DFT results

single Mn atom on S-deficient freestanding monolayer 1T-HfS2, one S atom removed from the top surface by HSE06+rVV10 on r²SCAN+rVV10 geometries (remark: not checked against measurements) -> activation energy for passing through the sheet from above, starting from the landing site 2.40 eV, activation energy for passing through the sheet from below, starting from the landing site 2.15 eV
bare Cu(111), reaction [C2H3O2]* + Ru(dmbd)(CO)3 → [C2H3O2]Ru(dmbd)(CO)2* + CO (Ru(dmbd)(CO)3 = tricarbonyl(2,3-dimethylbutadiene)ruthenium) at a full inhibitor layer of acetic acid (bound by AcOH → C2H3O2* + ½ H2; 6.7 per nm²), less one molecule per cell,, 1.48 nm² cell by rev-vdW-DF2//r²SCAN+rVV10 (remark: not checked against measurements) -> reaction energy to the adsorbed products, relative to the separated reactants 0.96 eV, reaction energy between isolated reactants and isolated products 1.07 eV
InGaZnO4 (P2/m, monoclinic), iridium-for-gallium substitution (Ir_Ga), Ga and Zn ordered in rows, charge +3, spin 1/2, about Cs symmetry, nucleus: Ir with 5 O at 1.79 to 2.04 Å, part of the defect and with the most spin by PBEsol on HSE06 geometries -> integrated spin magnetization in the atom's Voronoi volume 0.415 electrons
*NH3 → *NH2 + *H over Ru(0001) by r²SCAN+rVV10//rev-vdW-DF2 (remark: not checked against measurements) -> ΔE_rxn (species adsorbed separately) -0.24 eV